a regular Si-Si bond with added 2 F near the interface of SiO2 on Si(001) (model 2), 1.9 Å into the Si from interface 1 / HSE06 (remark: one site in one model; not checked against measurements) / binding energy (positive if bound) relative to 2 separate atoms of interstitial F 7.2 Å into the Si (Fermi level at the VBM of Si): 3.22 eV / binding energy (positive if bound) relative to 2 separate atoms of interstitial F 7.2 Å into the Si (Fermi level at mid-gap of Si): 4.34 eV / binding energy (positive if bound) relative to 2 separate atoms of interstitial F 7.2 Å into the Si (Fermi level at the CBM of Si): 4.04 eV